Computed values

dinickel boride (Ni₂B) in I4/mcm, No. 140, r2SCAN-optimized geometry / LAK + Boltzmann transport with a constant mean free path (remark: the same calculation in r2SCAN missed its lab check) / effective carrier density derived from the magnitude of the averaged Hall coefficient at 295 K 13.6 ×10²² cm⁻³ / μH(295 K) per nm of mean free path 0.590 cm²/(V s)
L12 Rh₃Zr, r2SCAN-optimized geometry / r2SCAN with spin–orbit coupling + Boltzmann transport with a constant mean free path (remark: the same calculation in r2SCAN missed its lab check) / effective carrier density derived from the magnitude of the averaged Hall coefficient at 295 K 5.15 ×10²² cm⁻³ / μH(295 K) per nm of mean free path 1.63 cm²/(V s)
LaPd₅ in P6/mmm, No. 191, r2SCAN-optimized geometry / r2SCAN + Boltzmann transport with a constant mean free path (remark: this method missed its lab check) / effective carrier density derived from the magnitude of the averaged Hall coefficient at 295 K 2.30 ×10²² cm⁻³ / μH(295 K) per nm of mean free path 2.29 cm²/(V s)
Be₂Zr in P6/mmm, No. 191, r2SCAN-optimized geometry / r2SCAN + Boltzmann transport with a constant mean free path (remark: this method missed its lab check; the lattice has imaginary phonons at 295 K in one or more functionals) / effective carrier density derived from the magnitude of the averaged Hall coefficient at 295 K 4.33 ×10²² cm⁻³ / μH(295 K) per nm of mean free path 1.48 cm²/(V s)
Chevrel phase InMo6Se8 in R-3, r2SCAN structure / HSE06 + Boltzmann transport with a constant mean free path (remark: the same calculation in r2SCAN missed its lab check) / effective carrier density derived from the magnitude of the averaged Hall coefficient at 295 K 1.79 ×10²² cm⁻³ / μH(295 K) per nm of mean free path 0.799 cm²/(V s)
MgIr2 in P63/mmc, r2SCAN structure / LAK + Boltzmann transport with a constant mean free path (remark: the same calculation in r2SCAN missed its lab check) / effective carrier density derived from the magnitude of the averaged Hall coefficient at 295 K 2.59 ×10²² cm⁻³ / μH(295 K) per nm of mean free path 2.18 cm²/(V s)
CuMg₄Y in Cmmm, No. 65, r2SCAN-relaxed structure, c < a < b / HSE06 + Boltzmann transport with a constant mean free path (remark: the same calculation in r2SCAN missed its lab check; so anisotropic that a polycrystal's value can lie far from the mean) / effective carrier density derived from the magnitude of the averaged Hall coefficient at 295 K 3.96 ×10²² cm⁻³ / μH(295 K) per nm of mean free path 0.801 cm²/(V s)
Nb3Te in Pm-3n, r2SCAN structure / r2SCAN with spin–orbit coupling + Boltzmann transport with a constant mean free path (remark: the same calculation in r2SCAN missed its lab check) / effective carrier density derived from the magnitude of the averaged Hall coefficient at 295 K 2.18 ×10²² cm⁻³ / μH(295 K) per nm of mean free path 2.21 cm²/(V s)
Ga₅Zr₃ in Cmcm, No. 63, crystal structure from r2SCAN, cell edges b, a, c in order of increasing length / PBEsol + Boltzmann transport with a constant mean free path (remark: the same calculation in r2SCAN missed its lab check) / effective carrier density derived from the magnitude of the averaged Hall coefficient at 295 K 1.01 ×10²² cm⁻³ / μH(295 K) per nm of mean free path 2.64 cm²/(V s)
GeRuTi in Ima2, No. 46, r2SCAN-relaxed structure, c < a < b / PBEsol + Boltzmann transport with a constant mean free path (remark: the same calculation in r2SCAN missed its lab check; so anisotropic that a polycrystal's value can lie far from the mean) / effective carrier density derived from the magnitude of the averaged Hall coefficient at 295 K 3.18 ×10²² cm⁻³ / μH(295 K) per nm of mean free path 0.477 cm²/(V s)
Al₃Os₂ in I4/mmm, No. 139, r2SCAN-optimized geometry / r2SCAN with spin–orbit coupling + Boltzmann transport with a constant mean free path (remark: the same calculation in r2SCAN missed its lab check; so anisotropic that a polycrystal's value can lie far from the mean) / effective carrier density derived from the magnitude of the averaged Hall coefficient at 295 K 1.78 ×10²² cm⁻³ / μH(295 K) per nm of mean free path 2.15 cm²/(V s)
MgYZn in P-62m, No. 189, r2SCAN-optimized geometry / r2SCAN with spin–orbit coupling + Boltzmann transport with a constant mean free path (remark: the same calculation in r2SCAN missed its lab check; so anisotropic that a polycrystal's value can lie far from the mean) / effective carrier density derived from the magnitude of the averaged Hall coefficient at 295 K 1.47 ×10²² cm⁻³ / μH(295 K) per nm of mean free path 2.56 cm²/(V s)